DFT results

Formula, Space group, Theory, DOS within ~0.2 eV of EF [states/eV per atom]
cubic perovskite BaMoO₃, Pm3̄m, LDA, 0.381